DFT results

RPBE run on h-boron nitride (#194), complex of a carbon-on-boron substitution and an aluminum-on-boron substitution, at the measured lattice, charge +1, C1 symmetry finished: average distance between the defect C atom and 2 neighboring N atoms = 1.354 Å